Simulation summary

We ran PW6B95-D3(BJ)//ωB97X-D3(BJ) on the insertion reaction SiBr$_4$ + GeH$_2$ → GeH$_2$BrSiBr$_3$ in the gas phase and found that its reaction enthalpy at 298 K is -174.5 kJ/mol. When Tc on Si's site in α-quartz SiO2 (space group P3221) (net spin 1 μB at charge +2 and 2 μB at charge +1) is calculated with r2SCAN meta-GGA (remark: such barriers missed their lab check, and real ones can be far lower), the classical capture barrier from the configuration-coordinate curves (hole capture at charge +1) is 0.21 eV. When the reaction SiH3N(CH3)2* → N(CH3)2* + SiH3* on Si-terminated IrSi(011) (axes b < a < c) precovered with 3.8 N(CH3)2 per nm² (slab area 1.57 × 10⁻¹⁴ cm² per cell) is calculated with harmonic transition-state theory on RPBE//rev-vdW-DF2 (remark: the layer rearranges into a higher form than its reference, and a lower one may exist; it may split as it lands; only an estimate, as no saddle converged; may be too fast, as any rise to the separated fragments isn't counted; the reactant is unbound in this method, so this means little), the log10 of the forward rate constant in s⁻¹ (200 °C) is 10.5, the log10 of the forward rate constant in s⁻¹ (300 °C) is 10.9 and the log10 of the forward rate constant in s⁻¹ (400 °C) is 11.1. When a Ga atom (bonded to 4 O; to 5 O without the defect; 2.27 Å from the defect) at an O vacancy holding one H (charge +1; as H on metal; the missing O was bonded to 3 Ga; nearest metals Ga at 1.7 Å, Ga at 2.1 Å, Ga at 2.3 Å, Ga at 3.3 Å and Ga at 3.3 Å) in Ga$_2$O$_3$ with an amorphous structure is calculated with r2SCAN meta-GGA (remark: not checked against measurements; a learned potential made the glass; without the cell's charged background, about 0.2 eV higher per unit of positive charge; with the core hole its sign may differ), the initial-state Ga 1s binding-energy shift (relative to its element's mean in the defect-free film) is 0.17 eV and the initial-state Ga 1s binding-energy shift (relative to the same atom without the defect) is 0.14 eV. When a substitutional titanium impurity at the lanthanum site in hexagonal La$_2$O$_3$ (space group P$\bar{3}$m1) (net spin moment: 0 μB for charge +1, 1 μB for charge 0) is calculated with r2SCAN meta-GGA (remark: this method missed its lab check), the transition level above valence band (+1/0) is 3.61 eV and the transition level below conduction band (+1/0) is 0.61 eV. When an ordered monolayer of the thiol C11H22S (R-SH → RS* + ½ H2, R = undec-10-enyl) on bare Au(111) surface (3.92 molecules/nm², 2 per cell) is calculated with optB88-vdW on rev-vdW-DF2 geometries (remark: not checked against measurements; noisy by about 0.05 eV; without the herringbone reconstruction), the work function of the uncoated surface is 5.51 eV. When a substitutional aluminum impurity at the indium site in c-In$_2$O$_3$ (neutral defect on the S$_6$ indium site) is calculated with HSE06 (partly with r²SCAN force constants) + T-matrix (remark: not checked against measurements), the lowest resonant phonon-scattering frequency (sharp or broad, from the scattering phase shifts) is 4.8 THz. We ran PBEsol on HSE06 geometries on the vacancy-sulfur pair (V$_\text{Si}$–S$_\text{C}$) in 4H-SiC (space group P6$_3$mc) (4H polytype, charge +1, spin 3/2, on the hexagonal site of Si and the quasi-cubic site of C, about Cs symmetry, nucleus: Si with 4 C at 1.84 to 1.89 Å, 1.84 Å from the atom with the most spin, mean of 4 alike) (remark: a state with opposed spins is lower; the ground state is unsure; the isotropic part lacks core polarization) and found that its isotropic ²⁹Si hyperfine coupling a is 8.18 MHz and its axial ²⁹Si hyperfine coupling b (A∥ = a + 2b) is 0.12 MHz. We ran GGA-PBEsol on cubic HfC (space group Fm$\bar{3}$m) (under (001)[110] shear, all other stress components relaxed) (remark: the same calculation in r2SCAN missed its lab check) and found that its ideal shear strength (first peak of the true stress) is 30.7 GPa. We ran CCSD(T)//ωB97X-D3(BJ) on the gas-phase dissociative ionization e⁻ + SbH2(OtBu) → SbH2 + OtBu⁺ (rearranged) + 2 e⁻ (remark: not checked against measurements) and found that its thermochemical threshold energy at 0 K is 8.74 eV. When MoH2Cp2 adsorbed on Si-terminated tetragonal MoSi2(112) precovered with 4.8 I per nm² (1.65 nm² cell) is calculated with r²SCAN+rVV10//rev-vdW-DF2 (remark: the same calculation in rev-vdW-DF2 missed its lab check on clean surfaces; the surface itself rearranges; the layer rearranges into a higher form than its reference, and a lower one may exist; an adsorbed state may be short-lived), the change in adsorption energy from the clean surface (positive if weaker) is 0.36 eV. When an N atom (bonded to 2 C and Hf) of intact adsorbed HfCp(NMe2)3 on Si(100)-p(2×2) (clean, buckled dimers) (coverage = 0.85/nm2) is calculated with HSE06 ΔSCF on r²SCAN+rVV10 geometries (remark: not checked against measurements; partly dissociated, with a bond stretched by over 18%), the core-level N 1s binding-energy shift (relative to N bonded to 2 C and Hf in gaseous HfCp(NMe2)3, a mean over 3 such atoms) is 0.43 eV. When the sulfur-oxygen pair (S$_\text{P}$–O$_\text{P}$) in zinc-blende InP (charge +1, spin 1/2, about Cs symmetry, nucleus: P with 4 In at 2.55 to 2.58 Å, 2.58 Å from the atom with the most spin, mean of 2 alike) is calculated with PBEsol on HSE06 geometries (remark: this charge is never the stable one), the net spin on the atom (in its Voronoi cell) is 0.044 electrons. When a substitutional vanadium impurity at the magnesium site in Al$_2$MgO$_4$ spinel is calculated with r²SCAN with HSE06 band edges (remark: a further charge may be stable; this method missed its lab check), the highest stable charge is 3 e. When a C atom (in C11H24N3Zr; bonded to H, 2 C and Zr; one of 5 alike) of reacted ZrCp(NMe2)3 (turned into C11H24N3Zr (with H from the slab, on O)) on hydroxylated anatase TiO2(001), with 4.7 terminal OH per nm² (coverage 0.78 per nm²) is calculated with HSE06 ΔSCF on r²SCAN+rVV10 geometries (remark: its lab check passed, but had no case like this; the real surface's full reconstruction is left out; other products may be lower), the core-level C 1s binding energy (from the vacuum level of the adsorbate-free surface, calibrated to one measured line) is 289.82 eV. We ran GGA-PBEsol on the 8-formula-unit SrTiO$_3$ perovskite supercell with 6 Nd substituted for Sr and 6 Al for Ti (one quasi-random cell, stress-free, space group Amm2, pseudocubic axes a ≤ b ≤ c, single domain at 0 K and fixed strain) (remark: the same calculation in r2SCAN+rVV10 missed its lab check; omits the quantum motion that keeps real SrTiO3 non-polar) and found that its lowest principal static permittivity is 21.3, its middle principal static permittivity is 33.1 and its highest principal static permittivity is 41.1. When interstitial O next to interstitial O in β-Si3N4 (space group P63/m) (net spin 0 μB at charge -2 and 1 μB at charge -3, in a metastable form at charge -2) is calculated with HSE06 hybrid DFT (remark: a lower electronic state was found; one charge is never the lowest (negative U); the pair isn't bound at some charges; from an extrapolated curve; such barriers missed their lab check, and real ones can be far lower), the Marcus capture barrier (electron capture at charge -2) is 0.05 eV. When N-substituted 2H-MoSe$_2$ (P63/mmc, 1% of Se replaced, N_N = 3.2×10²⁰ cm⁻³) (layered bulk, periodic dopants (q = 0), undoped r2SCAN+rVV10 cell, w/o SOC) is calculated with TASK on r²SCAN+rVV10 geometries (remark: not checked against measurements; its carriers are neither clearly free nor bound), the magnetic moment per dopant is 0.85 μB, the magnetic moment on N is 0.15 μB and the magnetic moment on N's neighbors is 0.03 μB. When gaseous PtBr3 (name: platinum tribromide) is calculated with binary-encounter-Bethe (BEB) theory on G0W0 levels//ωB97X-D3(BJ) (remark: not checked against measurements), the total electron-impact ionization cross section at 70 eV is 19.0 Å², the total electron-impact ionization cross section at 100 eV is 18.0 Å², the total electron-impact ionization cross section at 200 eV is 13.8 Å², the total electron-impact ionization cross section at 500 eV is 7.93 Å² and the total electron-impact ionization cross section at 1000 eV is 4.76 Å². When hafnium substituting for gallium near the interface of amorphous HfO$_2$ on amorphous InGaZnO$_4$ (interface 1, depth 6.1 Å into a-InGaZnO$_4$, 4 oxygen neighbors) is calculated with HISS (remark: one site in one model; shallow levels aren't counted), the stable charge across the gap of amorphous InGaZnO4 is 1 e. We ran r²SCAN ΔSCF on a substitutional molybdenum impurity at the gallium site in zinc-blende GaP (charge -1, atom: P with 1 Mo at 2.34 Å and 3 Ga at 2.36 Å, 2.3 Å from the defect) (remark: such values missed their lab check, which had only other elements; one k-point can split like atoms by about 0.3 eV) and found that its core-level P 2p binding-energy shift (relative to the perfect crystal) is -0.57 eV, its initial-state part of the P 2p shift (relative to the perfect crystal) is -0.57 eV and its final-state (screening) part of the P 2p shift (relative to the perfect crystal) is 0.00 eV. When C$_2$H$_2$_ad → 2 CH_ad on Co/Si-terminated CoSi$_2$(110) is calculated with optB88-vdW//rev-vdW-DF2 (remark: not checked against measurements), the reaction energy (each species adsorbed separately) is 0.27 eV. When the aqueous cleavage of the B-N bond of B(NH2)2-NHB(NH2)2 (a cluster model of boron nitride) by water (helped by H3PO4) (3 further explicit waters, etchant at 1 mol/L, a second alternative to the lowest path found, associative path) is calculated with r²SCAN-D4/SMD//B3LYP-D4 (remark: this method missed its lab check), the Gibbs energy barrier at 25 °C (largest rise from the reactants or any minimum reached first) is 58.6 kJ/mol. We ran r²SCAN with HSE06 band edges on a substitutional cobalt impurity at the aluminum site in luzonite Ga$_{0.75}$Al$_{0.25}$As (atomically ordered alloy, growth limit most favourable to defect formation, cobalt and aluminum chemical potentials of -0.17 and -0.91 eV, respectively, measured from the elements) (remark: not converged with the cell's size; not checked against measurements) and found that its formation energy with Fermi level at valence band top (charge 0) is 1.64 eV.